ordered In0.6Al0.4As (space group C2/m, #12), neutral arsenic-site vacancy (site 2 of 3), simulation box of 30 atoms by r2SCAN+D4 → density of states within about 0.4 eV of the Fermi level 0.300 states/eV per atom